Formula & Case & Theory & Remark & Electron potential energy in vacuum outside the positive polar surface minus that outside the negative one [eV] \\
\hline
a free-standing (001) film of 3 cation layers cut from polar orthorhombic (Pca21) Hf0.5Zr0.5O2 & polar axis c, Hf and Zr in alternate planes, bare & r2SCAN+rVV10 & not checked against measurements; it may have no barrier to the lower form; only metastable & -2.39 \\